Compound	System	Theory	Remark	Result
gaseous TaCl3(NMe2)	name: trichloro(dimethylamido)tantalum	r²SCAN-D4//ωB97X-D3(BJ)	not checked against measurements; a ground state's spin is unsure	adiabatic electron affinity E_ea 1.00 eV; vertical detachment energy of the anion 1.54 eV
gaseous SnH(AsH3)	name: (arsine)hydridotin	ωB97M-V//ωB97X-D3(BJ)	not checked against measurements	adiabatic electron affinity E_ea 0.85 eV
gaseous SiH2MeCl	name: chloro(methyl)silane	PBE0-D3(BJ)//ωB97X-D3(BJ)	this method's mean absolute error is over its lab check's limit; the ion is at best metastable	adiabatic electron affinity E_ea -0.46 eV
gaseous SiMe2Cl2	name: dichlorodimethylsilane	ωB97M-V//ωB97X-D3(BJ)	the ion is at best metastable	adiabatic electron affinity E_ea -0.19 eV
gaseous WBr2	name: tungsten dibromide	r²SCAN-D4//ωB97X-D3(BJ)	not checked against measurements; a ground state's spin is unsure	adiabatic electron affinity E_ea 2.00 eV; vertical detachment energy of the anion 2.21 eV
gaseous Ta(tBu)Cl3	name: (tert-butyl)trichlorotantalum	ωB97M-V//ωB97X-D3(BJ)	not checked against measurements	electron affinity (adiabatic, anion rearranged) 1.46 eV
gaseous pyridazine	-	PBE0-D3(BJ)//ωB97X-D3(BJ)	this method's mean absolute error is over its lab check's limit; more diffuse functions might bind the anion more; the ion is at best metastable; a dipole-bound anion wouldn't show in this basis	adiabatic electron affinity E_ea 0.01 eV
gaseous GeF3(py)	name: trifluoro(pyridine)germanium	ωB97M-V//ωB97X-D3(BJ)	not checked against measurements	adiabatic electron affinity (AEA) with the anion as a loose complex of fragments 3.61 eV
gaseous Co(C2Me2)(CO)	name: (2-butyne)(carbonyl)cobalt	ωB97M-V//ωB97X-D3(BJ)	not checked against measurements; a ground state's spin is unsure	adiabatic electron affinity E_ea 0.64 eV
gaseous SeH(tBu)	name: (tert-butyl)hydridoselenium	ωB97M-V//ωB97X-D3(BJ)	not checked against measurements; the ion is at best metastable	adiabatic electron affinity (AEA) with the anion as a loose complex of fragments -0.15 eV
gaseous Rh(allyl)	name: (allyl)rhodium	ωB97M-V//ωB97X-D3(BJ)	not checked against measurements; more diffuse functions might bind the anion more	adiabatic electron affinity E_ea 0.10 eV; vertical detachment energy of the anion 0.08 eV
gaseous SeH(vinyl)	name: hydrido(vinyl)selenium	r²SCAN-D4//ωB97X-D3(BJ)	not checked against measurements; the ion is at best metastable	adiabatic electron affinity E_ea -0.58 eV; vertical detachment energy of the anion 1.20 eV
gaseous AlH2(NH2)	name: amidodihydridoaluminium	PBE0-D3(BJ)//ωB97X-D3(BJ)	not checked against measurements; the ion is at best metastable	adiabatic electron affinity E_ea -0.05 eV; vertical detachment energy of the anion 0.57 eV
gaseous Fe(CO)3	name: tricarbonyliron	PBE0-D3(BJ)//ωB97X-D3(BJ)	not checked against measurements; a ground state's spin is unsure	adiabatic electron affinity E_ea 1.58 eV; vertical detachment energy of the anion 2.21 eV
gaseous BF2I	name: difluoroiodoborane	PBE0-D3(BJ)//ωB97X-D3(BJ)	not checked against measurements	adiabatic electron affinity E_ea 0.41 eV; vertical detachment energy of the anion 2.03 eV
gaseous AlH(OMe)2	name: hydridodimethoxoaluminium	r²SCAN-D4//ωB97X-D3(BJ)	not checked against measurements; the ion is at best metastable	adiabatic electron affinity E_ea 0.20 eV; vertical detachment energy of the anion 1.13 eV